Simulation summary

## InP, complex of P-site O and P-site N, charge 0, spin 1/2, about Cs symmetry, nucleus: P with 4 In at 2.55 to 2.63 Å, 2.63 Å from the atom with the most spin, mean of 2 alike
DD-PBE0 on HSE06 geometries results
remark: the isotropic part lacks core polarization
³¹P isotropic hyperfine interaction a_iso: 155 MHz
b(³¹P) (A∥ = a + 2b): 20.5 MHz

## GaP, Ga-site Os, charge 0, spin 1/2, about C3v symmetry, nucleus: P with 1 Os at 2.30 Å and 3 Ga at 2.37 Å, 2.3 Å from the atom with the most spin
DFT-HSE06 results
remark: the isotropic part lacks core polarization
³¹P isotropic hyperfine interaction a_iso: 102 MHz
b(³¹P) (A∥ = a + 2b): 29.3 MHz

## alpha-quartz GeO₂ (#152), complex of Ge-site Y and Ge-site P, charge +1, spin 1/2, about C1 symmetry, nucleus: P with 4 O at 1.49 to 1.56 Å, part of the defect, 3.65 Å from the atom with the most spin
DD-PBE0 on HSE06 geometries results
remark: a lower, rearranged state exists; the isotropic part lacks core polarization
³¹P isotropic hyperfine interaction a_iso: -0.49 MHz
b(³¹P) (A∥ = a + 2b): 0.61 MHz